First-principles data

Crystal & Symmetry & System & Theory & Remark & Result & experimental value \\
\hline
hexagonal lanthanum oxide & - & tantalum at an interstitial site (Ta$_{\mathrm{i}}$), at the lowest point of the migration energy curve & HSE06 & a rival form or path lies close; the supercell may bias an open shell's anisotropy; not checked against measurements & lowest eigenvalue of the elastic dipole tensor in charge state +2, with the Fermi level at the VBM (positive for lattice expansion) 4.7 eV; elastic dipole P$_{mid}$ (intermediate eigenvalue, positive for outward expansion of the crystal), charge +2, E$_{F}$ = VBM 4.8 eV; maximum eigenvalue of the elastic dipole tensor P$_{ij}$ for q = +2 and E$_{F}$ = E$_{VBM}$ (positive = expansive) 17.5 eV & - \\
iridium (Ir) & Fm$\bar{3}$m & randomly distributed substitutional Ag on Ir sites, defect-to-lattice-site ratio 5.8:100 & LDA on PBEsol geometries & - & density of states at the Fermi level 0.92 states/(eV atom) & - \\
dissociation of adsorbed SiH$_{2}$I$_{2}$ into SiHI$_{2}$* and H* on Si-terminated NbSi$_{2}$(10$\bar{1}$2) bearing 7.8 CH$_{3}$O per nm² & - & cell cross-section 1.53 nm^2 & harmonic transition-state theory on r2SCAN+rVV10//rev-vdW-DF2 & the same calculation in rev-vdW-DF2 missed its lab check on clean surfaces' barriers; the surface itself rearranges; includes a transfer of charge that depends on the cell, and is probably overstated; the barrier may be too high, as the path starts above the reactants' lowest state; the layer rearranges into a higher form than its reference, and a lower one may exist; the barrier may be too low, as DFT didn't follow the whole path & log10(k$_{rev}$/s⁻¹) at 300 °C, per site at unit coverages 3.6 & - \\
Si–Si bond oxidation by H$_{2}$O$_{2}$ in the presence of HF in water (Si(SiH$_{3}$)$_{3}$-SiH$_{3}$ cluster model of Si) & - & +3 explicit H2O, [preassociated etchant] = 1 M, stepwise oxidation & r2SCAN-D4/SMD//B3LYP-D4 & this method missed its lab check; the change with temperature is unreliable & log10 of the reaction rate per bond in 1/s from the Eyring equation at 80 °C with the preassociated etchant complex at 1 M -1.7 & - \\
titanium disilicide (TiSi$_{2}$) & Cmcm & isolated [100] nanowire with a diameter of 1.36 nm, made, 36 atoms/cell, cell formula Ti$_{12}$Si$_{24}$, 300 K, I ∥ wire axis & r²SCAN & not checked against measurements; magnetic here, unlike the bulk, perhaps spuriously; functionals differ widely on its moments; its moments gain little, and may vanish with more k-points & conductance in the ballistic limit 9.24 G₀; area-specific ballistic conductance G$_{bal}$/A 0.495 ×10¹⁵ S/m²; ratio of ballistic conductance per cross-sectional area to that of the bulk 1.37; ratio of electrical conductivity to that of the bulk for a common constant relaxation time 0.794; ratio of majority-spin to total ballistic conductance 47 % & - \\
an O vacancy with added F near the interface of HfO2 on Si(001) & - & 1.1 Å into the amorphous HfO2 from interface 1, the upper (001) face of Si against HfO2 & HSE06 & one site in one model; one charge is only metastable; includes a wider rearrangement of the stack; this method missed its lab check & +1/0 CTL with respect to the VBM of Si 1.83 eV & - \\
reaction 12/13 ZrAl3(s) + AlH3(N(CH3)3)(g) → 9/13 Al4C3(s) + AlN(s) + 12/13 ZrC(s) + 6 H2(g) & - & - & RPBE//rev-vdW-DF2 & this method missed its lab check, putting depositions too far uphill & reaction energy from total electronic energies -1.30 eV; ΔG$_{rxn}$ (200 °C, each gas at 1 bar) -4.87 eV; ΔG$_{rxn}$ (300 °C, each gas at 1 bar) -5.40 eV; ΔG$_{rxn}$ (400 °C, each gas at 1 bar) -5.94 eV & - \\
cubic scandium oxide & Ia$\bar{3}$ & substitutional bromine on the oxygen site (Br$_{\mathrm{O}}$) & r2SCAN with HSE06 band edges & the host's gap may be too narrow; this method missed its lab check & trap level E$_{t}$ − E$_{v}$ (2+/1+) 0.68 eV; trap depth E$_{c}$ − E$_{t}$ (2+/1+) 5.01 eV & - \\
reaction Si2H6* → 2 SiH3* on Si-terminated CoSi2(111) precovered with 3.4 acac per nm² & - & 1.49 nm² cell, acac: acetylacetonate & RPBE//rev-vdW-DF2 & the layer has a lower arrangement that the search missed; the barrier may be too high, as the path starts above the reactants' lowest state; the surface itself rearranges; the layer rearranges into a higher form than its reference, and a lower one may exist; the barrier may be too low, as DFT didn't follow the whole path & apparent activation energy relative to the gas-phase reactant 2.90 eV & - \\
Ga–N bond cleavage in GaF$_{2}$(H$_{2}$O)-NHGa(OH)$_{2}$(H$_{2}$O) (a cluster model of GaN) by OH⁻ in aqueous solution & - & 3 additional explicit water molecules, 1 M etchant, hydrolysis & ωB97M-V/SMD//B3LYP-D4 & this method missed its lab check; the metal has fewer neighbors than in many solids, so may react far more easily than its film; the metal may hold too few waters; ωB97M-V's barriers on metals are below measured ones; forms with a further bridge, which can be much lower, were left out & ΔG‡ at 25 °C (maximum rise in G from the reactants or any prior minimum) 52.6 kJ mol⁻¹; log10 of the per-bond transition state theory rate in s⁻¹ at 25 °C in 1 M etchant 3.6 & - \\
clean Ta(110) & - & surface Ta atom (bonded to H and 10 Ta, and to 2 B of the adsorbate; level with the adsorbate-free surface's top heavy atom; one of 2 alike) beside reacted B2H6 (split into 2 × BH2 (on Ta) and 2 × H (on Ta)), surface coverage 0.81 nm⁻² & r2SCAN+rVV10 & other products may be lower & interatomic distance between bonded Ta and H atoms 1.95 Å; shortest Ta–Ta bond 2.80 Å; largest bonded Ta–Ta distance 3.36 Å; distance from Ta to the nearest B atom of the adsorbate 2.28 Å; longest surface–adsorbate Ta–B bond 2.46 Å & - \\
amorphous gallium zinc oxide with an atomic Ga:Zn ratio of 5:1 & - & O atom (of a hydroxyl; neighbours Ga at 1.91 Å (which has 5 O), Ga at 1.91 Å (6 O); H at 0.971 Å; 0.97 Å from the defect) at interstitial H (charge +1; as a hydroxyl; nearest metals Ga at 2.3 Å, Ga at 2.4 Å, Ga at 2.7 Å, Ga at 2.9 Å and Ga at 3.1 Å) & HSE06 ΔSCF on r2SCAN geometries & a learned potential made the glass; without the cell's charged background, about 0.2 eV higher per unit of positive charge & O 1s XPS binding energy shift vs. the mean over O atoms in the defect-free film 1.05 eV & - \\
rutile-phase TiO$_{2}$ containing 1 Mg in place of Ti and 1 vacant O site per 8 formula units & - & lowest-energy config. found, fully strained (101) epi film on MoO$_{2}$, SG P1 & r2SCAN+rVV10 & not checked against measurements; for one orientation of the dopants; the film keeps a shear from its dopants' order & in-plane strain imposed via the basal lattice parameter (positive = tensile) 5.43 %; film in-plane strain set through cell parameter c (positive in tension) -6.75 % & - \\
reaction of adsorbed cyclo[C(CH$_{3}$)(O)CHCHCHCH] with adsorbed O to adsorbed cyclo[C(CH$_{3}$)(O)CHCCHCH] and OH on Rh(100) & - & - & harmonic transition-state theory on rev-vdW-DF2 & this method missed its lab check on barriers & lg(k$_{f}$/s⁻¹) at 200 °C, site-normalised, unit coverages -1.1; lg(k$_{f}$/s⁻¹) at 300 °C, site-normalised, unit coverages 1.3; lg(k$_{f}$/s⁻¹) at 400 °C, site-normalised, unit coverages 3.0; log10(k$_{rev}$/s⁻¹) at 300 °C, per site at unit coverages 4.8 & - \\
otherwise clean InN(10-10) & - & reaction GaCl2* → GaCl* + Cl* (decomposition of an adsorbed fragment; the group's Cl moves to a surface In atom that is three or more bonds from its site, and its Ga atom bonds to a surface N atom that is two bonds from its site) at two bonded surface atoms (In-H and N-GaCl2), 1.61 nm² cell & transition-state theory on r2SCAN+rVV10 & this method missed its lab check on barriers; the surface rearranged as it relaxed & log10 of the rate constant in s⁻¹ from the start of the path at 400 °C 11.1; log10 of the rate constant in s⁻¹ from the start of the path at 550 °C 11.4; log10 of the rate constant in s⁻¹ from the start of the path at 700 °C 11.6 & - \\
vanadium aluminum carbide (V$_{2}$AlC) & P6$_{3}$/mmc & vacancy-assisted manganese migration, substituting for Al, as a complex with a vacant Al site & optB86b-vdW on r2SCAN geometries & not checked against measurements & solute–vacancy binding energy (positive = attractive) -0.06 eV & - \\
3C-silicon carbide & F$\bar{4}$3m & substitutional magnesium on the silicon site (Mg$_{\mathrm{Si}}$), 3C polytype, charge 0, spin 1, about C3v symmetry, nucleus: C with 3 Si at 1.82 Å and 1 Mg at 2.04 Å, 3.44 Å from the atom with the most spin & PBEsol on HSE06 geometries & - & isotropic ¹³C hyperfine coupling constant -1.15 MHz; dipolar part of the ¹³C hyperfine interaction, (A∥ − A$_{iso}$)/2 -0.58 MHz; Voronoi atomic spin population ρ 0.020 electrons & - \\
monoclinic hafnium oxide & P2$_{1}$/c & tungsten–scandium defect pair (W$_{\mathrm{Hf}}$–Sc$_{\mathrm{Hf}}$), charge 0, spin 1/2, about C1 symmetry, nucleus: Sc with 7 O at 2.05 to 2.31 Å, part of the defect, 3.26 Å from the atom with the most spin & HSE06 & transition-metal guests' couplings missed their lab check & ⁴⁵Sc hyperfine tensor eigenvalue closest to zero 7.85 MHz; intermediate-magnitude principal value of the ⁴⁵Sc hyperfine tensor 8.50 MHz; ⁴⁵Sc A-tensor principal component of largest magnitude 11.2 MHz; ⁴⁵Sc hyperfine A$_{iso}$ (core-polarization term) -0.13 MHz & - \\
zinc-blende CdTe & F-43m & Ag on Cd's site & r2SCAN+rVV10 with HSE06 band edges & spin-orbit coupling matters here, and is left out; less sure for a partly filled d or f shell; this method missed its lab check & trap level E$_{t}$ − E$_{v}$ (0/1-) 0.18 eV; trap depth E$_{c}$ − E$_{t}$ (0/1-) 1.39 eV & CdTe (F-43m): defect level above the valence band = 108 meV (for Ag, substitutional acceptor, photoluminescence), defect level above the valence band = 0.107 eV (for Ag, acceptor, Cd site) \\
In$_{2}$O$_{3}$:Bi (Ia-3, [Bi] = 9.5×10²⁰ cm⁻³, 3.12% of In sites) & - & uncharged dopants in a regular array, each next to 6 oxygen atoms, r2SCAN lattice as before doping, point symmetry -3 at the dopant, SOC ignored & LAK on r2SCAN geometries & not checked against measurements; another form is close in energy, and other methods may prefer it & calculated mean energy of the in-gap impurity band above the valence band maximum 1.01 eV; calculated E$_{min}$ − E$_{VBM}$ for the impurity band in the gap 0.80 eV; calculated E$_{top}$ − E$_{VBM}$ for the impurity band in the gap 1.07 eV; fractional occupation of the impurity band in the band gap 100 %; Bi-projected weight of the in-gap impurity band 24 %; degree of localisation of the in-gap impurity band on the atoms neighbouring Bi 59 % & - \\
AlN:Si,C (rock salt, Si cation fraction 4.17%, C anion fraction 4.17%) & - & relaxed lattice parameters and positions (zero stress), one Al$_{46}$Si$_{2}$C$_{2}$N$_{46}$ SQS, no configurational averaging & LDA & not checked against measurements & a-axis lattice constant 4.013 Å & - \\
amorphous gallium zinc oxide with an atomic Ga:Zn ratio of 2:1 & - & O atom (neighbours Ga at 1.85 Å (which has 5 O), Ga at 1.86 Å (5 O), Zn at 1.87 Å (4 O)), sample 2, generated by quenching, no defect introduced, smeared by 1 eV, energy axis anchored to the peak position measured for ZnO & LAK with a full core hole on r2SCAN geometries & such values missed their lab check; a learned potential made the glass & rising-edge energy at 0.25 Mb in the O K-edge absorption spectrum 532.62 eV; absorption-weighted mean photon energy ⟨E⟩ at the O K edge from 528 to 548 eV 539.08 eV; O K-edge XAS peak position (1st of 3 peaks) 535.3 eV; E$_{peak}$ (O K-edge XAS, 2nd of 3 peaks) 542.7 eV; O K-edge absorption peak energy (3rd of 3 peaks) 546.9 eV & - \\
germanium (Ge) & Fd$\bar{3}$m & ordered alloy formed by replacing 1 out of every 16 Ge atoms with In, neutral Ge$_{15}$In supercell, space group F$\bar{4}$3m, uniaxial tension along [111], all other stress components relaxed & r²SCAN & - & length of the most stretched Ge–Ge bond at 0% tensile strain 2.497 Å; length of the most stretched Ge–Ge bond at 1% tensile strain 2.512 Å; length of the most stretched Ge–Ge bond at 2.5% tensile strain 2.538 Å; length of the most stretched Ge–Ge bond at 5% tensile strain 2.584 Å; length of the most stretched Ge–Ge bond at 7.5% tensile strain 2.638 Å; length of the most stretched Ge–Ge bond at 10% tensile strain 2.701 Å & - \\
interstitial oxygen near the interface between amorphous HfO$_{2}$ and the underlying amorphous In$_{2}$O$_{3}$ & - & 3.1 Å into the amorphous HfO2 from interface 1, bonded to 3 Hf at charge 0, bonded to 3 Hf at charge -2, Fermi level at the VBM of amorphous In2O3, against O2 molecules & HISS & one site in one model; includes a wider rearrangement of the stack; the defect moves or rebonds away from this site; not converged with the cell's size; its depth differs with its charge; not checked against measurements & formation energy (q = -2) 3.32 eV & - \\
Ga$_{2}$O$_{3}$ with an amorphous structure & - & reaction Ga-O + H2 → Ga-H + H-O of one molecule with one Ga-O bond, bond selected as typical, Ga–O distance 1.92 Å, first shell of 5 O for the attacked Ga and 3 Ga for the leaving O, Ga–O–Ga angles involving the bond 113°, 115° & r2SCAN+rVV10 & this method missed its lab check on reaction energies; a learned potential made the glass; other bonds change too; the search is unsure in glasses with a metal; reducing the cations instead may be far more favourable & E(product) − E(empty glass) − E(free molecule) 1.00 eV & - \\
aqueous conversion of [Ca(C4H5O6)(H2O)7]⁺ (square antiprismatic, singlet, ligand bound by 1 carboxyl O, protonated at alcohol O ×2 and carboxyl O) to [Ca(C4H5O6)(H2O)4]⁺ (capped trigonal prismatic, singlet, ligand bound by 1 alcohol OH and 2 carboxyl O, protonated at alcohol O, carboxyl O and coordinated alcohol O) & - & balanced by liquid water; ligand, in any protonation state: L-tartrate & PBE0-D3(BJ)/SMD//B3LYP-D4 with no outer waters & not checked against measurements & ΔG⦵ at 25 °C -15.6 kJ mol⁻¹ & - \\
H-covered Si(111) with one adatom bound to each topmost Si & - & etch step (*Si)SiI3 + HI(g) → *SiH + SiI4(g) (HI breaking the last Si-Si back bond; once the site has reacted with 2 HI), supercell cross-section 1.15 nm² & HSE06-D3(BJ)//r2SCAN+rVV10 & not checked against measurements; may include the relief of strain in an etched pit; other bonds change too & energy change on forming the adsorbed products from the separated reactants -0.92 eV & - \\
Si(CH3)2(OC(CH3)(CHC(CH3)(O))) adsorbed on Cu(111) & - & - & RPBE//rev-vdW-DF2 & the same calculation in rev-vdW-DF2 missed its lab check & E$_{f}$ (vs. CH$_{4}$(g), H$_{2}$O(g), SiH$_{4}$(g), H$_{2}$(g)) 7.43 eV & - \\
CH3C(CH)NC(CH2)NC(CH2)CH2 adsorbed on Al/Cu-terminated η2-CuAl(001) (axes b < c < a) & - & - & r2SCAN+rVV10//rev-vdW-DF2 & the same calculation in rev-vdW-DF2 missed its lab check & formation energy taking CH$_{4}$(g), NH$_{3}$(g) and H$_{2}$(g) as reference states 9.04 eV & - \\
the gas-phase protolysis TiF4 + HBr → TiBrF3 + HF & - & - & transition-state theory with Eckart tunneling on PW6B95-D3(BJ)//ωB97X-D3(BJ) & the same calculation in ωB97M-V missed its lab check on rates & log10 of the high-pressure-limit rate constant (cm³ molecule⁻¹ s⁻¹) at 100 °C -20.4; log10 of the high-pressure-limit rate constant (cm³ molecule⁻¹ s⁻¹) at 200 °C -18.8; log10 of the high-pressure-limit rate constant (cm³ molecule⁻¹ s⁻¹) at 300 °C -17.7; log10 of the high-pressure-limit rate constant (cm³ molecule⁻¹ s⁻¹) at 400 °C -16.9 & - \\
GeSe$_{2}$ with an amorphous structure & - & reaction Se-Se + HCl → Se-Cl + H-Se of one molecule with one Se-Se bond, at one 2.34 Å bond picked for a low transition state and for a low product, with the attacked Se bonded to 1 Se and 1 Ge, and the leaving Se to 1 Se and 1 Ge at an angle of 101° to the bond & PBE0-D3(BJ) on r2SCAN+rVV10 geometries & a learned potential made the glass; the highest of 2 saddles; the attacked bond doesn't fully break & calculated gamma-point energy gap of the simulation cell at the TS geometry 2.59 eV & - \\
SiH2CH3 adsorbed on Si-terminated MnP-type RhSi(011) (axes b < a < c) precovered with 4.4 CH2CHCH2 per nm² & - & cell cross-section 1.58 nm^2 & optB88-vdW//rev-vdW-DF2 & the same calculation in rev-vdW-DF2 missed its lab check on clean surfaces & formation energy taking CH$_{4}$(g), SiH$_{4}$(g) and H$_{2}$(g) as reference states -0.04 eV; adsorption energy relative to that on the clean surface (positive = destabilized) 0.89 eV & - \\